Calculated properties

## amorphous In-Ga-Zn oxide (In:Ga:Zn = 5:1:6), In atom (with a share of the trapped electrons; neighbours O at 2.18, 2.22, 2.24 and 2.34 Å; nearest metal Zn at 2.73 Å; 2.71 Å from the defect) at interstitial H (charge -1; as a hydroxyl; nearest metals Zn at 2.3 Å, Zn at 2.4 Å, In at 2.7 Å, In at 2.7 Å and In at 3.1 Å)
LAK on r²SCAN geometries results
remark: such values missed their lab check, which had only other elements; a learned potential made the glass; metals trap two of the electrons, and in HSE06 such forms are almost never as stable as charge +1; includes a lasting rearrangement of the glass; the sign means little, as η is near 1
C_Q(¹¹⁵In): -312 MHz
quadrupolar asymmetry: 1

## amorphous indium gallium zinc oxide with an atomic ratio of In:Ga:Zn = 3:1:1, In atom (bonded to 6 O at 2.03 to 2.36 Å), non-defective cell, melt-quench realization 2
r2SCAN results
remark: such values missed their lab check, which had only other elements; a learned potential made the glass
C_Q(¹¹⁵In): -343 MHz
quadrupolar asymmetry: 0.37

## amorphous indium gallium zinc oxide with an atomic ratio of In:Ga:Zn = 10:1:1, In atom (bonded to 5 O; 2.83 Å from the defect) at interstitial H (charge +1; as a hydroxyl; nearest metals Zn at 2.4 Å, In at 2.6 Å, Ga at 2.6 Å, In at 2.7 Å and In at 2.8 Å)
r2SCAN results
remark: such values missed their lab check, which had only other elements; a learned potential made the glass
C_Q(¹¹⁵In): 287 MHz
quadrupolar asymmetry: 0.13

## amorphous In-Zn-O with In:Zn = 5:1, In atom (bonded to 6 O; 3.98 Å from the defect) at an O vacancy (charge +2; the missing O was bonded to 4 In; nearest metals In at 2.1 Å, In at 2.2 Å, In at 2.4 Å, In at 2.8 Å and In at 3.6 Å)
r2SCAN results
remark: such values missed their lab check, which had only other elements; a learned potential made the glass
C_Q(¹¹⁵In): -326 MHz
quadrupolar asymmetry: 0.22

## amorphous In-Ga-Zn oxide (In:Ga:Zn = 1:1:4), In atom (bonded to 5 O; 3.40 Å from the defect) at interstitial H (charge -1; as H on metal; nearest metals Ga at 1.6 Å, In at 2.2 Å, Zn at 2.5 Å, In at 3.4 Å and Ga at 3.5 Å)
HSE06 on r²SCAN geometries results
remark: such values missed their lab check, which had only other elements; a learned potential made the glass; usually not the lowest form at this charge; includes a lasting rearrangement of the glass
C_Q(¹¹⁵In): 240 MHz

## amorphous indium gallium zinc oxide with an atomic ratio of In:Ga:Zn = 3:1:2, In atom (neighbours O at 2.09, 2.12, 2.15, 2.20 and 2.32 Å; nearest metal Zn at 2.86 Å; 3.5 Å from the defect) at interstitial H (charge +1; as a hydroxyl; nearest metals Zn at 2.3 Å, Zn at 2.5 Å, Zn at 2.5 Å, In at 2.6 Å and In at 2.7 Å)
HSE06 on r²SCAN geometries results
remark: such values missed their lab check, which had only other elements; a learned potential made the glass
C_Q(¹¹⁵In): -179 MHz
quadrupolar asymmetry: 0.21

## amorphous In-Ga-Zn oxide (In:Ga:Zn = 1:1:2), In atom (neighbours O at 2.08, 2.12, 2.17 and 2.42 Å; H at 1.73 Å; nearest metal Zn at 3.05 Å; 1.73 Å from the defect) at an O vacancy holding two H (charge 0; as two H on metals; the missing O was bonded to 3 In and 1 Zn; nearest metals In at 2.1 Å, Zn at 2.3 Å, In at 2.5 Å, In at 2.6 Å and Zn at 3.4 Å)
HSE06 on r²SCAN geometries results
remark: such values missed their lab check, which had only other elements; a learned potential made the glass; includes a lasting rearrangement of the glass
C_Q(¹¹⁵In): -469 MHz
quadrupolar asymmetry: 0.65

## amorphous In-Zn-O with In:Zn = 1:1, In atom (bonded to 5 O at 2.00 to 2.30 Å), non-defective cell, melt-quench realization 1
HSE06 on r²SCAN geometries results
remark: such values missed their lab check, which had only other elements; a learned potential made the glass
C_Q(¹¹⁵In): -310 MHz